{"formula": "Ti2C", "sg": "Fd-3m", "case": "arsenic substitutional on titanium, on 1 of 32 sublattice sites", "xc": "HSE06", "density of electronic states g(E) within roughly 0.4 eV on either side of the Fermi level [states/eV per atom]": 0.351}
{"formula": "Sn3InAu2", "sg": "P-6m2", "case": "aluminum substitutional on tin (site 4 of 4), on 1 of 18 sublattice sites", "xc": "r2SCAN+D3(BJ)-ATM", "remark": "doubtful", "density of electronic states g(E) within roughly 0.4 eV on either side of the Fermi level [states/eV per atom]": 0.432}
{"formula": "hcp Y", "sg": "P63/mmc", "xc": "r2SCAN", "density of electronic states g(E) within roughly 0.4 eV on either side of the Fermi level [states/eV per atom]": 1.620}
{"formula": "SrPd4Ag", "sg": "F-43m", "case": "Ba substituting for Sr, 1 in 4", "xc": "HSE06", "density of electronic states g(E) within roughly 0.4 eV on either side of the Fermi level [states/eV per atom]": 0.463}
{"formula": "CrV3", "sg": "P4/mmm", "case": "iron substitutional on chromium, on 1 of 8 sublattice sites", "xc": "vdW-DF-cx", "density of electronic states g(E) within roughly 0.4 eV on either side of the Fermi level [states/eV per atom]": 1.317}
{"formula": "CoMoTi2", "sg": "Fm-3m", "xc": "HSE06", "density of electronic states g(E) within roughly 0.4 eV on either side of the Fermi level [states/eV per atom]": 0.504}
{"formula": "Ga2Ir2LaSr", "sg": "P-3m1", "case": "ruthenium substitutional on iridium, on 1 of 8 sublattice sites", "xc": "HSE06", "density of electronic states g(E) within roughly 0.4 eV on either side of the Fermi level [states/eV per atom]": 0.485}
{"formula": "Ba2Sr3InGa5", "sg": "P-6m2", "xc": "OFR2", "density of electronic states g(E) within roughly 0.4 eV on either side of the Fermi level [states/eV per atom]": 0.579}
{"formula": "Hf4SnC2Bi", "sg": "P-6m2", "case": "aluminum substitutional on tin, on 1 of 4 sublattice sites", "xc": "PBEsol", "density of electronic states g(E) within roughly 0.4 eV on either side of the Fermi level [states/eV per atom]": 0.387}
{"formula": "Pt3NiCuAl7", "sg": "Amm2", "xc": "r2SCAN+SOC", "density of electronic states g(E) within roughly 0.4 eV on either side of the Fermi level [states/eV per atom]": 0.357}
{"formula": "ScSe", "sg": "P63/mmc", "case": "sulfur substitutional on selenium (site 1 of 2), on 1 of 16 sublattice sites", "xc": "r2SCAN+SOC", "density of electronic states g(E) within roughly 0.4 eV on either side of the Fermi level [states/eV per atom]": 0.462}
{"formula": "W3MoRu12", "sg": "Pmm2", "case": "neutral W vacancy (site 3 of 3), 32-atom cell", "xc": "rev-vdW-DF2", "density of electronic states g(E) within roughly 0.4 eV on either side of the Fermi level [states/eV per atom]": 0.995}
{"formula": "Ni2ZnSe4", "sg": "I41/amd", "case": "indium substitutional on zinc, on 1 of 4 sublattice sites", "xc": "OFR2", "density of electronic states g(E) within roughly 0.4 eV on either side of the Fermi level [states/eV per atom]": 0.639}
{"formula": "Nb4N5", "sg": "I4/m", "case": "indium substitutional on niobium, on 1 of 16 sublattice sites", "xc": "PBEsol", "density of electronic states g(E) within roughly 0.4 eV on either side of the Fermi level [states/eV per atom]": 0.244}
{"formula": "BaIrRhP2", "sg": "I-4m2", "case": "neutral Ir vacancy, 25-atom cell", "xc": "r2SCAN-L", "density of electronic states g(E) within roughly 0.4 eV on either side of the Fermi level [states/eV per atom]": 0.557}
{"formula": "La5Sb3Br", "sg": "P63/mcm", "xc": "BEEF-vdW", "density of electronic states g(E) within roughly 0.4 eV on either side of the Fermi level [states/eV per atom]": 0.876}
{"formula": "Ca5Ag2Al", "sg": "Fmmm", "case": "neutral Ag-on-Al antisite, 32-atom cell", "xc": "HSE06", "density of electronic states g(E) within roughly 0.4 eV on either side of the Fermi level [states/eV per atom]": 0.531}
{"formula": "GaV2Ti2S8", "sg": "Imm2", "case": "tin substitutional on titanium, on 1 of 4 sublattice sites", "xc": "PBEsol", "density of electronic states g(E) within roughly 0.4 eV on either side of the Fermi level [states/eV per atom]": 0.450, "degree of spin polarisation around EF [%]": 7.31, "total spin magnetic moment of the cell [μB]": 3.191, "max. atomic spin moment ms [μB]": 1.115}
{"formula": "corundum-type Ti2O3", "sg": "R-3c", "case": "fluorine substitutional on oxygen, 16.7% F-doped", "xc": "HSE06", "density of electronic states g(E) within roughly 0.4 eV on either side of the Fermi level [states/eV per atom]": 0.206}
{"formula": "Zn2Au3Ti", "sg": "P4/mmm", "xc": "PBEsol", "density of electronic states g(E) within roughly 0.4 eV on either side of the Fermi level [states/eV per atom]": 0.522, "degree of spin polarisation around EF [%]": 5.19, "max. atomic spin moment ms [μB]": 0.621}
{"formula": "Ge2Si3C3", "sg": "Pm", "case": "neutral Ge vacancy (site 1 of 2), 32-atom cell", "xc": "r2SCAN", "density of electronic states g(E) within roughly 0.4 eV on either side of the Fermi level [states/eV per atom]": 0.133}
{"formula": "RuLa2Si", "sg": "R3m", "case": "neutral ruthenium self-interstitial, supercell size: 28 atoms", "xc": "HSE06", "remark": "doubtful: the average over energy may be far from the value at the Fermi level itself, and can even change the other way", "density of electronic states g(E) within roughly 0.4 eV on either side of the Fermi level [states/eV per atom]": 0.746}
{"formula": "La5PSe4", "sg": "I4/mmm", "case": "neutral selenium self-interstitial, supercell size: 30 atoms", "xc": "LDA", "density of electronic states g(E) within roughly 0.4 eV on either side of the Fermi level [states/eV per atom]": 0.462}
{"formula": "Ni3Pt3TiHf", "sg": "Fmmm", "xc": "WC", "remark": "doubtful: the average over energy may be far from the value at the Fermi level itself, and can even change the other way", "density of electronic states g(E) within roughly 0.4 eV on either side of the Fermi level [states/eV per atom]": 0.514}